First-principles data

gas-phase dissociative electron attachment e⁻ + tBuNHNH2 → (CH3)3CNNH2⁻ + H, parent molecule: tert-butylhydrazine
functional: B2GP-PLYP-D3(BJ)//ωB97X-D3(BJ)
remark: not checked against measurements
E_th (thermochemical, 0 K): 3.29 eV

the gas-phase ion-pair formation e⁻ + GaMe2(OiPr) → GaMe(OiPr)⁺ + CH3⁻ + e⁻
functional: B2GP-PLYP-D3(BJ)//ωB97X-D3(BJ)
remark: not checked against measurements
E_th (thermochemical, 0 K): 9.48 eV

gas-phase dissociative electron attachment e⁻ + GaEt2Cl → GaEt2⁻ + Cl
functional: ωB97M-V//ωB97X-D3(BJ)
remark: not checked against measurements
E_th (thermochemical, 0 K): 3.68 eV

reaction SnHBr₃(g) + e⁻ → SnBr₃⁺(g) + H⁻(g) + e⁻
functional: B2GP-PLYP-D3(BJ)//ωB97X-D3(BJ)
remark: not checked against measurements
E_th (thermochemical, 0 K): 10.42 eV